DFT results

α-cristobalite SiO2(101) with 4.9 single silanols per nm², reaction O-H* + Fe(iPr-amd)2 → O-Fe(iPr-amd)* + HiPr-amd (first ligand exchange; iPr-amd = N,N'-diisopropylacetamidinato), 1.63 nm² cell / r²SCAN+rVV10 (remark: not checked against measurements) / adsorption energy before reaction (negative if bound) -1.30 eV / overall reaction energy, from separated reactants to separated products -0.58 eV / overall reaction energy at the best site found, separated reactants to separated products -0.72 eV / E(adsorbed products) − E(separated reactants), before desorption -2.10 eV / product desorption energy 1.52 eV
H-Ge(110) surface with each top Ge atom singly terminated, etch step (*Ge)(*GeH)2GeH + CF2(g) → (*Ge)(*GeH)GeH-CF2-*GeH (CF2 inserting into the Ge-Ge chain bond), in-plane cell area of 1.36 nm² / r²SCAN+rVV10 (remark: not checked against measurements) / reactant adsorption energy (negative if bound) -0.17 eV / ΔE (separated reactants → product) -1.31 eV
β-Si3N4(0001) with 6.0 NH2 and 6.0 NH per nm², reaction N-H* + Ni(acac)2 → N-Ni(acac)* + Hacac (first ligand exchange), 1.50 nm² cell / ωB97M-V//r²SCAN+rVV10 (remark: not checked against measurements) / adsorption energy before reaction (negative if bound) -1.62 eV / overall reaction energy, from separated reactants to separated products 0.79 eV / overall reaction energy at the best site found, separated reactants to separated products -0.29 eV / E(adsorbed products) − E(separated reactants), before desorption -0.10 eV / product desorption energy 0.89 eV